Computed values

In₂NAs [No. 115] by LDA (VWN) => calculated band gap 0.00 eV
Ga3AlAs4 [Amm2], at 4 GPa by GGA-PBE => longest distance from Al to its first shell of neighbours 2.439 Å, change in volume -5.349 %